Computed values

At the HSE12s level, the (101) surface plane of intermetallic Rh$_{5}$Zn [P4/mmm] (10.5-Å-thick slab) (remark: doubtful: it includes the strain energy of another functional's geometry) shows a surface formation energy of 2.26 J m⁻².
As measured, ZrO2 (monoclinic, P21/c) has a mean surface energy of 1.9 J/m² (surface enthalpy, derived from experimental data). At the MACE-MPA-0 (machine-learned potential) level, the (110) surface plane of anatase-type ZrO$_{2}$ [I4$_{1}$/amd] (7.1-Å-thick slab) shows a surface formation energy of 1.45 J m⁻².
According to PET-OMat-S (machine-learned potential), the (010) surface plane of yttrium bismuth selenide Y$_{6}$BiSe$_{5}$ [C2/m] (18.4-Å-thick slab) has a surface formation energy of 0.72 J m⁻².
At the r2SCAN+rVV10 level, the (11-20) surface plane of CaZnPH [P6$_{3}$mc] (6.0-Å-thick slab) shows a surface formation energy of 0.96 J m⁻².
At the hybrid DFT (HSE06) level, the (001) surface of In2ZrCl6 [C2/m] (17.2 Å film) (remark: doubtful: it includes the strain energy of another functional's geometry) shows a surface formation energy of -0.01 J m⁻².
According to DFT (r2SCAN), the (100) surface plane of barium silver germanide BaAg$_{2}$Ge$_{2}$ [I4/mmm] (6.8-Å-thick slab) has a surface formation energy of 0.85 J m⁻².
At the DFT-PBEsol level, the (100) surface plane of AgSbS [Pnma] (12.3-Å-thick slab) shows a surface formation energy of 0.28 J m⁻².
At the MACE-MPA-0 (machine-learned potential) level, the (110) surface of MoNi2Al [P4/mmm] (3.8 Å film) shows a surface formation energy of 1.98 J m⁻².
According to MS0, the (001) surface plane of calcium scandium oxide Ca$_{2}$ScO$_{3}$ [Immm] (14.8-Å-thick slab) (remark: doubtful: it includes the strain energy of another functional's geometry) has a surface formation energy of 0.60 J m⁻².
According to HSE12s, the (10-10) surface plane of scandium selenide Sc$_{2}$Se [P6$_{3}$/mmc] (9.2-Å-thick slab) (remark: doubtful: it includes the strain energy of another functional's geometry) has a surface formation energy of 1.15 J m⁻².
According to r2SCAN+rVV10, the (110) surface plane of intermetallic Ti$_{4}$MnRh$_{3}$ [P4/mmm] (4.2-Å-thick slab) has a surface formation energy of 2.42 J m⁻².
According to hybrid DFT (HSE06), the (110) surface plane of intermetallic Fe$_{2}$Pt$_{3}$Ni [P4/mmm] (3.8-Å-thick slab) (remark: doubtful: it includes the strain energy of another functional's geometry) has a surface formation energy of 1.97 J m⁻².
According to SCAN, the (010) surface plane of rubidium cadmium oxide Rb$_{2}$CdO$_{2}$ [Pbcn] (9.5-Å-thick slab) (remark: doubtful: it includes the strain energy of another functional's geometry) has a surface formation energy of 0.59 J m⁻².
According to DFT (r2SCAN), the (0001) surface of TaCo3 [P63/mmc] (8.2 Å film) has a surface formation energy of 2.38 J m⁻².
At the HSEsol level, the (110) surface plane of intermetallic RuPdGa$_{2}$ [P4/mmm] (10.8-Å-thick slab) (remark: doubtful: it includes the strain energy of another functional's geometry) shows a surface formation energy of 1.75 J m⁻².
At the DFT (r2SCAN) level, the (010) surface plane of cadmium zinc telluride Cd$_{4}$ZnTe$_{5}$ [Cm] (6.8-Å-thick slab) shows a surface formation energy of 0.29 J m⁻².